Calculated properties

| compound | case | method | remark | result |
|---|---|---|---|---|
| Ti(NH3)F3* → Ti(NH2)(HF)F2* on N/Ti-terminated TiN(100) | - | optB88-vdW//rev-vdW-DF2 | the same calculation in rev-vdW-DF2 missed its lab check; no saddle, and the path may rise further | Ea along the proposed path (from the adsorbed reactant) 1.58 eV |
| 3-atom tungsten nucleus on the clean monoclinic HfO2(-111) surface | prior to any reaction with the substrate | DFT-PBEsol | the same calculation in r2SCAN+rVV10 missed its lab check; rests on an intact structure that is metastable against reacting with the surface; the flat form isn't level | energy of the heaped or upright form less the flat-lying form 0.28 eV |
| clean Ru(0001) | reaction [CHO2]* + Hf(NMe2)4 → NMe2* + [CHO2]Hf(NMe2)3* (Hf(NMe2)4 = tetrakis(dimethylamido)hafnium) at a full inhibitor layer of HCOOH (bound by HCOOH → CHO2* + ½ H2; 7.6 per nm²), less one molecule per cell,, supercell area of 1.57 nm² | optB88-vdW//r2SCAN+rVV10 | not checked against measurements; from a constrained structure, not a true saddle | ETS relative to the separated reactants 0.52 eV; activation barrier from the adsorbed state 1.61 eV |
| amorphous SiO2 film surface with an areal OH density of 4.1/nm² | reaction [C4H7O2]* + Hf(NMe2)4 → NMe2* + [C4H7O2]Hf(NMe2)3 (Hf(NMe2)4 = tetrakis(dimethylamido)hafnium) at a full inhibitor layer of butanoic acid (bound by nPrCOOH + OH* → C4H7O2* + H2O; 3.4 per nm²), 1.45 nm² slab cell, gas phase at 10 Pa | transition-state theory on rev-vdW-DF2//r2SCAN+rVV10 | not checked against measurements; an unconfirmed saddle; one patch of a glass that a learned potential made; the separated products may be too high; the slab has a lower form; with estimated vibrations | common logarithm of the net per-site reaction rate in s⁻¹ at 150 °C, competition from other reactions ignored -16.4; common logarithm of the net per-site reaction rate in s⁻¹ at 250 °C, competition from other reactions ignored -14.3; common logarithm of the net per-site reaction rate in s⁻¹ at 350 °C, competition from other reactions ignored -12.8 |
| 4H-carborundum | missing Si atom, 4H polytype, charge -2, spin 1, on the quasi-cubic site of Si, about Cs symmetry, nucleus: Si with 4 C at 1.83 to 1.90 Å, 1.83 Å from the atom with the most spin | r2SCAN on HSE06 geometries | not fully relaxed | Voronoi spin population of the atom 0.006 electrons |
| polar dissociation of an isolated LaCl3(OH2) molecule to LaCl3⁻ and H2O⁺ by electron impact | - | CCSD(T)//ωB97X-D3(BJ) | not checked against measurements | thermodynamic threshold (T = 0 K) 12.05 eV |
| the first intermediate in the aqueous cleavage of the Si-N bond of Si(NH2)3-NHSiH3 (a cluster model of silicon nitride) by water (helped by F⁻) | 3 further explicit waters, etchant at 1 mol/L, associative path; at this point: adduct | B3LYP-D4/C-PCM | - | interatomic distance r(Si-N) for the bond to the departing group 1.745 Å; Si–O bond distance (new bond) 1.729 Å; entering group–reaction centre–leaving group bond angle 92 ° |
| free pair of neutral yttrium and lead atoms | lowest state found, referenced to the free atoms | scalar-relativistic Hartree-Fock | not checked against measurements; lacks spin-orbit coupling, which matters here | energy relative to the separated atoms at R = 1.1 Å 193.0 eV; energy relative to the separated atoms at R = 1.2 Å 130.7 eV; energy relative to the separated atoms at R = 1.3 Å 90.20 eV; energy relative to the separated atoms at R = 1.4 Å 63.03 eV; energy relative to the separated atoms at R = 1.5 Å 44.06 eV; energy relative to the separated atoms at R = 1.6 Å 30.84 eV |
| the reaction Al(CH3)Br* → Al(CH3)* + Br* on Al/Sc-terminated Al3Sc(111) | - | harmonic transition-state theory on optB88-vdW//rev-vdW-DF2 | the same calculation in rev-vdW-DF2 missed its lab check on barriers | log10 of the forward rate constant in s⁻¹ at 200 °C 10.9; log10 of the forward rate constant in s⁻¹ at 300 °C 11.2; log10 of the forward rate constant in s⁻¹ at 400 °C 11.4; base-10 logarithm of the per-site reverse rate constant in s⁻¹ at 300 °C and unit coverages 10.7 |
| bare RuAl(110) | Cl atom (bonded to Si; one of 2 alike) of intact adsorbed Si2Cl6, coverage 1.00 per nm² | r2SCAN ΔSCF on r2SCAN+rVV10 geometries | not checked against measurements; at best metastable, as a reacted form is lower | Cl 2p3/2 binding-energy shift excluding final-state relaxation, relative to Cl bound to Si in gaseous Si2Cl6 and aligned to the vacuum level by adding the adsorbate-free work function 0.85 eV |
| CH3CH(CH3)NC(CH3)N adsorbed on Cu(111) | - | rev-vdW-DF2 | - | net Bader charge of the adsorbate -0.83 e; change in work function due to adsorption of one adsorbate per 0.9 nm² -1.08 eV; highest harmonic vibrational frequency of the adsorbate 3053 cm-1 |
| trilayer MoSe2–WSe2–WSe2 stacked AbA–CaC–AcA from the bottom up | atomic planes listed from the bottom, A/B/C for anions, layers strained to share one in-plane unit cell | optB86b-vdW | not checked against measurements | calculated VBM–CBM gap 1.12 eV |